DFT results

According to GW (G0W0@PBE), Al$_4$P$_2$AsSb (P$\bar{4}$2m) (-3.6% uniaxial strain along [110]) has a computed band gap of 0.80 eV. According to DFT-PBEsol, Ti$_2$TaCo$_3$ (Cm) (-1.6% uniaxial strain along [001]) has a computed band gap of 0.00 eV. At the HSE03 level, BiSbTe$_3$ (P2$_1$/m) (-1% biaxial strain in the (001) plane) shows a computed band gap of 0.42 eV. According to DFT-HSE06, BiMnSe3 (C2/m) has a computed band gap of 0.00 eV. According to DFT-r2SCAN, Cd$_2$HgTe$_3$ (P3m1) has a computed band gap of 0.39 eV. According to WC, a free-standing 2D crystal of Hf$_2$TiS$_5$Se (on the lattice of Hf2ZrS5Se) has a computed band gap of 0.50 eV. According to DFT-PBE, Ca$_2$Hg$_3$Sn (R$\bar{3}$m) (on the lattice of Ca2Hg3Ge) has a computed band gap of 0.00 eV. At the HSE06@PBE level, GeSi$_{13}$ (Cm) shows a computed band gap of 1.13 eV. At the DFT-PBE level, CoNi$_3$Si$_8$ (R$\bar{3}$m) (+2.25% shear strain between [1-100] and [11-20]) shows a computed band gap of 0.00 eV. At the vdW-DF-cx level, ordered Li$_{0.8}$Na$_{0.2}$F (I4/mmm) (+3.38% shear strain between [001] and [100]) shows a computed band gap of 7.67 eV. At the HSE06@PBE level, ordered Ge$_{0.5}$Si$_{0.5}$O$_2$ (C2) (+1.5% uniaxial strain along [001]) shows a computed band gap of 6.32 eV. According to GW (G0W0@PBE), CsCl-type RbBr (Pm-3m) (+0.75% uniaxial strain along [110]) has a computed band gap of 6.47 eV. In the lab, unstrained RbBr (rocksalt, Fm-3m) shows a band gap of 7.4 eV. According to RPBE, MgZn$_3$HfO$_6$ (R3m) has a computed band gap of 2.02 eV. At the GW (G0W0@LDA) level, NaCl-type silver chloride shows a computed band gap of 2.38 eV. Experimentally, it has a band gap of 3.3 eV (rock-salt, indirect). At the WC level, GdO$_2$ (Fm$\bar{3}$m) (at 4 GPa) shows a computed band gap of 0.00 eV. At the DFT-r2SCAN level, Mg3Al4 (C2/m) (+2% biaxial strain in the (001) plane, other dimensions held) shows a computed band gap of 0.00 eV.